DFT results

Y12Ni6Sn(110) surface (space group #204) by r2SCAN -> r2SCAN E_ads(CH4, molecular) -0.20 eV
HfMoSb4(010) surface (space group #8) by RPBE -> energy of hydrogen adsorption with the revised Perdew–Burke–Ernzerhof (RPBE) functional -1.04 eV
ZnIn2GeP4(102) surface (space group #121) by r2SCAN -> ionization potential 5.4 eV
Cd3ZnS4 (space group I-42m), (102) surface by r2SCAN+rVV10 -> surface energy per unit area 0.6 J/m²
Sr3Ga4O9 (space group #2) by r2SCAN -> shear modulus μ 32 GPa, Young's modulus of elasticity 84 GPa
ThAl2 (space group P6/mmm), (11-22) surface by r2SCAN -> surface energy per unit area 1.4 J/m²
CaGa(HPO4)(PO4)·2H2O(001) surface (space group #4), a different cut by r2SCAN+rVV10 (remark: perhaps lowered by a distortion) -> surface energy per unit area 0.6 J/m²
Ag8Cd4SnSi3S16 (space group #119) by r2SCANh -> net magnetic moment μ 0.0 Bohr magnetons per atom
Mg8CoAl15O32 (space group R-3m) by r2SCAN -> K_0 201 GPa
CaHf15Ge16 (space group #8) by r2SCAN -> K_0 129 GPa
MgTiN2 (space group #155) by r2SCAN -> volume 10 Å3/atom
Al3GeCN3 (space group #6) by HSE06 -> volume 11 Å3/atom